First-principles data

Within PBEsol, ordered GaP0.4As0.6 in Imm2 (+1% uniaxial strain along [010]) is found to have a strain energy per atom of 0.763 meV/atom and a stress along the uniaxial loading direction (positive for tension) of 1.210 GPa.